monoclinic NbSe6Zr2 (C2/m, #12) by r2SCAN+D3(BJ) => E_f -1.33 eV atom⁻¹
monoclinic BrClHNa (Cm, #8) by PBEsol+D3(BJ) => electron band mass 0.81 m_e
tetragonal Ge2PdRhSr (I-4m2, #119), neutral germanium on the palladium site, 25 atoms per supercell by LDA => electronic DOS in a window of about ±0.4 eV centered on the Fermi energy 0.541 states/eV per atom
hexagonal BrCsF2 (P63/mmc, #194) by GGA-PBEsol => V/N 30.7 Å3/atom
trigonal ordered Cd0.5Hg0.5S0.5Se0.5(11-20) surface (P3m1, #156), thickness t = 4.2 Å by HSE06 => calculated VBM–CBM gap 2.63 eV
hexagonal B6Nb2Y (P6/mmm, #191) by r2SCAN+SOC (remark: doubtful: it includes the strain energy of another functional's geometry) => E_f -0.74 eV atom⁻¹
Ni2SnY2, slab cut parallel to the (010) plane, roughly 11 Å in thickness, outermost Ni sites occupied by Pt by HISS => electronic DOS in a window of about ±0.2 eV centered on the Fermi energy 0.430 states/eV per atom
monoclinic AsP (P21/m, #11), 2D sheet, 3 layers thick by rVV10 => conduction band minimum below the vacuum level 4.57 eV
trigonal Cr2Mn3V4 (P-3m1, #164) by r²SCAN => a-axis lattice constant 4.033 Å, unit-cell parameter c 7.490 Å
CdHg4Te5 (I-4), Sb substituting for Te (next to 4 Hg), 1 in 15 by r²SCAN => a-axis lattice constant 10.38 Å, unit-cell parameter c 6.548 Å, average nearest-neighbor distance at the 4-coordinate dopant site 2.724 Å, change in average atomic volume -0.681 %
monoclinic In3Ni7(010) surface (C2/m, #12), thickness t = 5.7 Å by SevenNet-0 (machine-learned potential) => surface energy 1.26 J/m^2
monoclinic AsClSe (P21/m, #11), 2D sheet, 2 layers thick by HSEsol => conduction band minimum below the vacuum level 4.82 eV
trigonal ordered In0.25Ga0.75Se0.5S0.5 (P-3m1, #164), neutral gallium vacancy (next to 1 In and 3 S), 48 atoms per supercell by r2SCAN+rVV10 (remark: doubtful) => total magnetization of the cell 0.375 μ_B, maximum site-projected spin moment 0.031 μ_B
Ba2AuP (R3m), (11-20) surface, 9.1 Å film by r²SCAN => valence band maximum below the vacuum level 2.78 eV
rhombohedral Al2C3Nb2Ti3 (R3m, #160) by r2SCAN+D3(BJ) => electronic DOS in a window of about ±0.4 eV centered on the Fermi energy 0.325 states/eV per atom
La4Zn3Ga (R-3m) by GGA-PBEsol => electronic DOS in a window of about ±0.4 eV centered on the Fermi energy 0.912 states/eV per atom